{"compound": "rutile germania", "system": "Ti replacing Ge (Ti_Ge), in its lowest form at each charge", "method": "HSE06", "remark": "not checked against measurements", "acceptor ionization energy (0/-) [eV]": 3.59, "∂(ε(0/-1) − E_VBM)/∂P [meV/GPa]": 17, "pressure coefficient of EC − ε(0/-1) [meV/GPa]": 36}
{"compound": "β-Si3N4", "space_group": "P63/m", "system": "Y on Si's site", "method": "r2SCAN with HSE06 band edges", "remark": "less sure for a partly filled d or f shell; the host's gap may be too narrow; this method missed its lab check", "acceptor ionization energy (0/-) [eV]": 1.11, "trap depth Ec − Et (0/-) [eV]": 4.65}
{"compound": "θ-Al2O3", "space_group": "C2/m", "system": "Si on Al's site, in its lowest form at each charge", "method": "DD-r2SCAN", "remark": "not checked against measurements", "trap level Et − Ev (+/-) [eV]": 7.61, "∂(ε(+1/-1) − E_VBM)/∂P [meV/GPa]": 16, "pressure coefficient of EC − ε(+1/-1) [meV/GPa]": 29}
{"compound": "alpha-quartz silicon dioxide", "space_group": "P3221", "system": "Pb replacing Si (Pb_Si)", "method": "DD-RSH-CAM", "remark": "spin-orbit coupling matters here, and is left out; the host's gap may be too wide", "trap level Et − Ev (+/0) [eV]": 2.30, "donor ionization energy (+/0) [eV]": 8.63, "trap level Et − Ev (0/2-) [eV]": 7.02, "trap depth Ec − Et (0/2-) [eV]": 3.91}
{"compound": "2H-molybdenum disulphide", "space_group": "P63/mmc", "system": "Ca replacing Mo (Ca_Mo)", "method": "G₀W₀@r2SCAN + r2SCAN+rVV10 relaxation energies", "remark": "a doubtful quasiparticle; not converged with the cell's size; not checked against measurements", "trap level Et − Ev (-/2-) [eV]": 0.77}
{"compound": "monoclinic hafnia", "space_group": "P21/c", "system": "P replacing Hf (P_Hf), net spin 1 μB at charge 0 and 0 μB at charge -1", "method": "HSE06", "remark": "one charge is never the lowest (negative U)", "acceptor ionization energy (0/-) [eV]": 2.66, "trap depth Ec − Et (0/-) [eV]": 3.06}
{"compound": "HZO", "space_group": "Pc", "system": "Sb replacing Hf (Sb_Hf), an ordered alloy, in its lowest form at each charge", "method": "DD-r2SCAN", "remark": "not checked against measurements", "trap level Et − Ev (+/-) [eV]": 3.76, "∂(ε(+1/-1) − E_VBM)/∂P [meV/GPa]": 27, "pressure coefficient of EC − ε(+1/-1) [meV/GPa]": -14}
{"compound": "4H-silicon carbide", "space_group": "P63mc", "system": "C–F complex (C_Si–F_C), in its lowest form at each charge", "method": "DD-r2SCAN", "remark": "not checked against measurements", "trap level Et − Ev (+/0) [eV]": 2.17, "∂(ε(+1/0) − E_VBM)/∂P [meV/GPa]": 1, "pressure coefficient of EC − ε(+1/0) [meV/GPa]": 2}
{"compound": "free-standing h-BN monolayer with an Si adatom", "method": "HSE06", "remark": "such values missed their lab check", "trap level Et − Ev (2+/+) [eV]": -1.08, "charge-state transition energy E(+2/+1) on the absolute vacuum scale [eV]": -7.65, "trap level Et − Ev (+/0) [eV]": 1.30, "charge-state transition energy E(+1/0) on the absolute vacuum scale [eV]": -5.27, "acceptor ionization energy (0/-) [eV]": 4.78, "charge-state transition energy E(0/-1) on the absolute vacuum scale [eV]": -1.78}
{"compound": "InGaZnO4", "space_group": "P2/m", "system": "Fe on Ga's site, with its cations ordered, net spin 4 μB at charge +1 and 5 μB at charge 0", "method": "HSE06", "trap level Et − Ev (+/0) [eV]": 0.64, "donor ionization energy (+/0) [eV]": 2.38}
{"compound": "aluminum arsenide", "system": "Nb replacing Al (Nb_Al)", "method": "r2SCAN with HSE06 band edges", "remark": "less sure for a partly filled d or f shell; a charge may not be stable", "trap level Et − Ev (2+/+) [eV]": 0.29, "trap depth Ec − Et (2+/+) [eV]": 1.79}
{"compound": "cristobalite-like germanium diselenide", "space_group": "I-42d", "system": "H replacing Se (H_Se)", "method": "r2SCAN+rVV10 with HSE06 band edges", "remark": "this method missed its lab check", "trap level Et − Ev (+/0) [eV]": 0.74, "donor ionization energy (+/0) [eV]": 1.63, "acceptor ionization energy (0/-) [eV]": 0.99, "trap depth Ec − Et (0/-) [eV]": 1.38}
{"compound": "cubic Sc2O3", "space_group": "Ia-3", "system": "interstitial H, in its lowest form at each charge", "method": "HSE06", "remark": "not checked against measurements", "trap level Et − Ev (+/-) [eV]": 3.79, "∂(ε(+1/-1) − E_VBM)/∂P [meV/GPa]": 4, "pressure coefficient of EC − ε(+1/-1) [meV/GPa]": 5}
{"compound": "wurtzite GaN", "space_group": "P63mc", "system": "interstitial Ir, net spin 0 μB at charge +1 and 1 μB at charge 0", "method": "DD-r2SCAN", "trap level Et − Ev (+/0) [eV]": 2.39, "donor ionization energy (+/0) [eV]": 1.30}
{"compound": "aluminum nitride", "system": "Ge–O complex (Ge_Al–O_N), in its lowest form at each charge", "method": "r2SCAN", "remark": "the pair may not be bound; its two charges lie on unlike sites or axes; not checked against measurements", "trap level Et − Ev (2+/0) [eV]": 2.47, "∂(ε(+2/0) − E_VBM)/∂P [meV/GPa]": 14, "pressure coefficient of EC − ε(+2/0) [meV/GPa]": 28}
{"compound": "Y_Se in free-standing monolayer 1T-PtSe2", "method": "dielectric-dependent range-separated hybrid r2SCAN", "remark": "the same atoms are lower as another defect; such values missed their lab check", "trap level Et − Ev (+/0) [eV]": 0.72, "donor ionization energy (+/0) [eV]": 1.76, "charge-state transition energy E(+1/0) on the absolute vacuum scale [eV]": -5.72, "acceptor ionization energy (0/-) [eV]": 1.23, "trap depth Ec − Et (0/-) [eV]": 1.24, "charge-state transition energy E(0/-1) on the absolute vacuum scale [eV]": -5.21}